A 2D form of tantalum(IV) sulfide (bilayer, parallel stacking, S over Ta) was studied in LDA (VWN), where its near-Fermi-level density of states (DOS, window half-width ≈ 0.2 eV) equals 0.743 states/eV per atom.